First-principles data

| formula | space group | case | method | mean distance from Ti to its 7 nearest neighbours [Å] | mean distance from Zr to its 7 nearest neighbours [Å] |
|---|---|---|---|---|---|
| Ni2ZrTi | C2/m | 2 + 2 superlattice | PBEsol | 2.575 | 2.643 |